According to LAK on r2SCAN geometries, a Ga atom (bonded to 4 O; 3.80 Å from the defect) at an O vacancy (charge +2; the missing O was bonded to 1 In, 1 Ga and 1 Zn; nearest metals Zn at 2.0 Å, In at 2.3 Å, Ga at 2.9 Å, Zn at 3.2 Å and Ga at 3.3 Å) in low-density amorphous structure of InGaZnO4 at 4.75 grams per cubic centimetre (remark: such values missed their lab check; a learned potential made the glass) has a ⁷¹Ga quadrupole coupling constant (C_Q) of -15.4 MHz.